Calculated properties

When monoclinic SrGeNb<sub>2</sub>O<sub>8</sub> in C2/m, monoclinic is calculated with mBEEF, the hole mass (harmonic mean over directions) is 1.577 m_e. We ran HSE06 hybrid DFT on orthorhombic Ca<sub>2</sub>Au in Cmce, orthorhombic (+1% uniaxial strain along [100]) (remark: without LO-TO splitting) and found that its highest zone-center phonon frequency is 174 cm-1. When Sr2CaSnTe4 in P2/m is calculated with GGA-PBEsol, the lattice constant a is 7.917 Å, the lattice constant b is 4.564 Å, the lattice constant c is 7.933 Å, the density is 5.185 g/cm³, the mean distance to the nearest neighbour is 3.204 Å and the β of the conventional cell is 109.4 °. We ran HSE06 hybrid DFT on Li2HfO3 in Cmmm (remark: doubtful: two programs disagree under PBEsol) and found that its calculated smallest direct gap is 6.210 eV. When BaMg2O3 in Immm (at 8 GPa) is calculated with WC, the volume is 12.5 Å³/atom. When orthorhombic Hf<sub>2</sub>SnSiO<sub>8</sub> in Cmm2, orthorhombic is calculated with r2SCAN meta-GGA, the mean electron effective mass is 0.61 m_e. When Zr2SSe2Te in Cm is calculated with r2SCAN+D3(BJ), the lowest optical phonon at the zone centre (negative if imaginary) is 64.11 cm⁻¹. We ran HSE12s on cubic CaBeSi in F-43m, cubic and found that its calculated band gap is 0.98 eV. When wurtzite CdSe in P63mc (at 2 GPa) is calculated with HSE06 hybrid DFT, the calculated band gap is 1.65 eV. Experiment gives CdSe (P63mc) at ambient pressure a band gap of 1.7 eV (bulk). We ran r2SCAN meta-GGA on trigonal MgCd<sub>3</sub>Hg<sub>2</sub>Se<sub>6</sub> in P3m1, trigonal and found that its hole mass (harmonic mean over directions) is 0.161 m_e. When tetragonal Nb<sub>4</sub>W in I4/m, tetragonal is calculated with rev-vdW-DF2, the volume is 17.4 Å³/atom. We ran GGA-PBEsol on tetragonal SrNiZnGe<sub>2</sub> in I4mm, tetragonal and found that its resistivity times mean free path, ρλ (in the basal plane) is 10.77 10⁻¹⁶ Ω m², its resistivity times mean free path, ρλ (along c) is 18.11 10⁻¹⁶ Ω m², its Poisson's ratio (Hill average) is 0.312, its longitudinal speed of sound in a polycrystal is 4.335 km/s, its transverse speed of sound in a polycrystal is 2.264 km/s and its elastic Debye temperature is 285.1 K. We ran r2SCAN meta-GGA on tetragonal TlGaS<sub>2</sub> in I4/mcm, tetragonal and found that its density is 5.554 g/cm³, its mean distance to the nearest neighbour is 2.485 Å, its lattice constant a is 8.143 Å, its lattice constant c is 6.100 Å and its mean distance from the Tl site to its 6 nearest neighbours is 3.087 Å. When TlGaS2 (C2/c) is measured, the density is 5.72 g/cm³ (single crystal, 293 K). When Sc2B2AlN5 in R3m is calculated with optB88-vdW, the volume is 8.5 Å³/atom. We ran r2SCAN+rVV10 on rhombohedral CoRh<sub>3</sub>O<sub>8</sub> in R-3m, rhombohedral and found that its volume is 10.9 Å³/atom. When tetragonal KLiO in P4/nmm, tetragonal is calculated with GGA-PBEsol, the formation energy is -1.45 eV/atom. When hexagonal NbNi<sub>2</sub> in P6/mmm, hexagonal is calculated with AM05, the calculated band gap is 0.00 eV. We ran r2SCAN meta-GGA on rhombohedral Sc<sub>2</sub>GaC in R3m, rhombohedral and found that its resistivity times mean free path, ρλ (in the basal plane) is 18.90 10⁻¹⁶ Ω m² and its resistivity times mean free path, ρλ (along c) is 50.41 10⁻¹⁶ Ω m². When trigonal SrMg<sub>2</sub>P<sub>2</sub>O<sub>8</sub> in P-3, trigonal is calculated with WC, the volume is 14.3 Å³/atom. When hexagonal Ti<sub>3</sub>Mo<sub>3</sub>Ge<sub>2</sub>Si in P-62m, hexagonal is calculated with r2SCAN meta-GGA, the lattice constant a is 6.993 Å, the lattice constant c is 3.273 Å, the density is 7.245 g/cm³, the mean distance to the nearest neighbour is 2.562 Å, the shortest distance from Ge to its first shell of neighbours is 2.624 Å and the longest distance from Ge to its first shell of neighbours is 2.727 Å. When monoclinic TaPd<sub>5</sub> in C2/m, monoclinic is calculated with MACE-MPA-0 (machine-learned potential), the volume is 15.5 Å³/atom. We ran SCAN on cubic MgHfCuZn in F-43m, cubic and found that its calculated band gap is 0.00 eV. When monoclinic Cs<sub>2</sub>KCo<sub>3</sub>Se<sub>6</sub> in C2/m, monoclinic is calculated with PET-OMat-S (machine-learned potential), the shear modulus (Hill average) is 24.05 GPa, the Young's modulus (Hill average) is 61.29 GPa, the highest zone-centre vibration of the computed cell is 249.4 cm⁻¹, the energy of mixing from KCoSe2 and CsCoSe2 in the R-3m structure is 8.012 meV/atom, the Poisson's ratio (Hill average) is 0.274 and the longitudinal speed of sound in a polycrystal is 3.710 km/s. When MgZnSe2 in P3m1 (-1% uniaxial strain along [0001]) is calculated with r2SCAN meta-GGA, the lattice constant a is 4.112 Å, the lattice constant c is 6.655 Å, the density is 4.220 g/cm³, the mean distance to the nearest neighbour is 2.480 Å, the shortest distance from Zn to its first shell of neighbours is 2.450 Å and the longest distance from Zn to its first shell of neighbours is 2.495 Å.